SiMe3Cl adsorbed on Si(100)-(2×1), with one Cl on each dimer atom, coverage 0.85 per nm², intact
functional: r2SCAN+rVV10
remark: not checked against measurements
energy of adsorption, negative when adsorption is favorable: -0.30 eV

Si3N4(0001) (β phase, NH2: 6.0 nm⁻², NH: 6.0 nm⁻²), O atom (in CO; bonded to C; accepting an H bond from N) of reacted CO (turned into CH2NO (with NH2 from the slab, on Si)), adsorbed at an areal density of 0.67/nm²
functional: PBEsol ΔSCF on r2SCAN+rVV10 geometries
remark: its lab check passed, but had no case like this; other products may be lower; less sure, as electrons probably drifted into a level that the hole pulls down
O 1s XPS peak position on a binding-energy scale zeroed at the adsorbate-free surface's vacuum level and calibrated with one measured line: 534.90 eV

Mo(321) with adsorbed MoOI3
functional: RPBE//rev-vdW-DF2
remark: the same calculation in rev-vdW-DF2 missed its lab check; a pose with a barely broken bond is lower; some starts fell apart, so it may be short-lived
Ead (negative = bound): -5.24 eV
ΔE_form (ref. Mo(s), HI(g), H2O(g), H2(g)): -6.20 eV

wurtzite ZnO with uncompensated vacancies on 2.08% of the O sites, stress-free, Zn48O47 cell
functional: r2SCAN+rVV10
average Born effective charge of Zn perpendicular to the c axis: 2.07 e
average Born effective charge of Zn along the c axis: 2.12 e
average Born effective charge of O perpendicular to the c axis: -2.11 e
average Born effective charge of O along the c axis: -2.17 e

aqueous-phase oxidative attack of H2O2 on the Ge–Ge bond of a Ge(GeH3)3-GeH3 cluster representing germanium, one-step oxidation, [etchant] = 1 M, 3 extra explicit H2O
functional: PBE0-D3(BJ)/SMD//B3LYP-D4
remark: this method missed its lab check; the change with temperature is unreliable; B3LYP-D4 and ωB97M-V disagree, so the saddle may be misplaced; ωB97M-V's barriers for Ge and SiGe are far above those from measured etch rates
log10 of the reaction rate per bond in 1/s from the Eyring equation at 80 °C with 1 M etchant: -11.4

the gas-phase dissociative electron attachment e⁻ + GeH2(NMe2)2 → GeH2(NMe2)⁻ + NMe2
functional: ωB97M-V//ωB97X-D3(BJ)
remark: not checked against measurements
thermochemical reaction threshold ΔE(0 K): 1.41 eV

electron ionization of gaseous AlF(OH) with neutral loss of AlF to leave OH⁺ and 2 free electrons
functional: r2SCAN-D4//ωB97X-D3(BJ)
remark: not checked against measurements
thermochemical reaction threshold ΔE(0 K): 16.51 eV

non-crystalline HfO2 with 6.7 surface OH groups per square nanometer, reaction O-[C3H9Si]* + HfCpCl3 → O-Hf(C5H5)Cl2* + [C3H9Si]Cl (HfCpCl3 = trichloro(cyclopentadienyl)hafnium) at a full inhibitor layer of (dimethylamino)trimethylsilane (bound by SiMe3(NMe2) + H* → SiC3H9* + C2H7N; 2.5 per nm²), less one molecule per cell,, 1.19 nm² supercell
functional: r2SCAN+rVV10
remark: one patch of a glass that a learned potential made
d(Si–Cl) of the reacting pair at the TS: 2.43 Å
d(Hf–O) of the reacting pair at the TS: 2.04 Å
d(Si–O) of the reacting pair at the TS: 2.16 Å
d(Hf–Cl) of the reacting pair at the TS: 2.58 Å

Ga in place of one Al atom in the top plane of the Al/Rh-terminated RhAl(110) surface
functional: RPBE on rescaled rev-vdW-DF2 geometries
remark: the same calculation in rev-vdW-DF2 missed its lab check on pure metals
Ga-on-Al defect formation energy E_f (chemical potentials: gas-phase GaH3 − 3/2 H2 for Ga, elemental solid for Al): -0.89 eV
solute segregation energy (zero at the corresponding site 4.3 Å deep, negative where this site is more stable): -0.59 eV

gaseous Se(SiMe3)Cl⁻, doublet, anion of: chloro(trimethylsilyl)selenium
functional: ωB97X-D3(BJ)
q_Hirshfeld(Se): -0.29 e
Hirshfeld charge on the trimethylsilyl ligand: -0.20 e
q_Hirshfeld(Cl): -0.51 e
Hirshfeld atomic spin population of selenium: 0.65
Hirshfeld spin population on the trimethylsilyl ligand: 0.06
Hirshfeld atomic spin population of chlorine: 0.29

HI(ads) + O(ads) → OH(ads) + I(ads) on Al-terminated Al3Ta(110)
functional: optB88-vdW//rev-vdW-DF2
remark: not checked against measurements
ΔrE for separately adsorbed species: -1.29 eV

clean Si0.75Ge0.25(001)-2×1, strained to the lattice of Si (−1.0%), reaction P (adatom) + Si (top layer) → P (top layer) + Si (adatom) (an adatom's exchange into the top layer), 2.36 nm² cell
functional: r2SCAN+rVV10
remark: not checked against measurements; one random arrangement of the alloy
reaction energy: 0.22 eV
ΔE to the best-site product found: 0.17 eV